Relaxed structures from a DFT study of the gas-phase oxidative addition RhCp + H2S → RhHCp(SH)

They can include metastable forms and fragments. Learned potentials proposed many of the starting structures.

A free molecule (5 C, 7 H, 1 Rh and 1 S atoms, singlet), relaxed in ωB97X-D3(BJ):
14
pbc="F F F"
Rh -0.684 0.51 0.275
C 0.082 -1.494 -0.424
H -0.544 -2.378 -0.539
C 0.233 -0.433 -1.409
H -0.217 -0.422 -2.401
C 1.148 0.53 -0.896
H 1.489 1.431 -1.403
C 1.421 0.165 0.451
H 2.047 0.719 1.15
C 0.806 -1.129 0.711
H 0.852 -1.672 1.654
H -1.047 2.008 0.026
S -2.546 0.459 1.445
H -3.04 1.705 1.359

The reactants' complex (5 C, 7 H, 1 Rh and 1 S atoms, triplet), relaxed in ωB97X-D3(BJ):
14
pbc="F F F"
Rh -0.367 -0.358 0.773
C -0.268 -0.829 -1.439
H -1.013 -1.439 -1.949
C -0.272 0.593 -1.347
H -1.033 1.258 -1.756
C 0.898 0.994 -0.638
H 1.189 2.019 -0.408
C 1.628 -0.18 -0.288
H 2.584 -0.206 0.235
C 0.909 -1.315 -0.783
H 1.234 -2.353 -0.732
S -1.648 0.897 2.255
H -1.109 0.748 3.481
H -2.731 0.171 2.596
